Computed values

Ga diffusion along the coincidence interface of Cu(111) with β-Si3N4(0001) (9:1 coincidence cell, rotation angle 0°, Si3N4 strained by -0.3% and -0.3%) was studied in DFT (r2SCAN) (remark: this method missed its lab check; an idealized interface), where its migration barrier of the Ga_Cu–V_Cu complex in the [-101] direction equals 0.98 eV, its migration barrier of the Ga_Cu–V_Cu complex in the [1-21] direction equals 0.98 eV, its Em of the Ga interstitial/interstitialcy along [-101] equals 2.07 eV and its Em of the Ga interstitial/interstitialcy along [1-21] equals 2.07 eV.